r²SCAN predicts that Mn on Si's site in diamond cubic Si (Fd-3m) (neutral, 3 unpaired electrons) (remark: rough, as its electronic state depends on the k-points) has a distance from Mn to Si (the nearest Si) of 2.39 Å and a distance from Mn to Si (the 2nd to 4th nearest Si) of 2.42 Å.
GGA-PBEsol predicts that Ru on Ni's site in B2 NiAl (Pm-3m) (remark: not checked against measurements) has a change in formation energy at a hydrostatic volume change of -1.5% of 60 meV, a change in formation energy at a hydrostatic volume change of +1.5% of -56 meV, a change in formation energy at -2% biaxial strain in the (001) plane of 65 meV, a change in formation energy at +2% biaxial strain in the (001) plane of -54 meV, a change in formation energy at -1% strain under uniaxial stress along [100] of 9 meV and a change in formation energy at +1% strain under uniaxial stress along [100] of -7 meV.